Computed values

Q: What does DFT-PBEsol give for Sc substituting for W at a ⟨100⟩ edge dislocation in tungsten [No. 229] (⟨100⟩(011) slip system, dislocation line along ⟨011⟩, one defect every 8.9 Å along the dislocation)?
A: The dNN(Sc) at the dislocation core is 2.57 Å, the Löwdin charge on Sc at the dislocation core is 0.34 e, the lowest-energy site to core center distance is 1.3 Å and the excess Voronoi volume of the lowest-energy site, evaluated in the undecorated dislocation core is 24.5 %.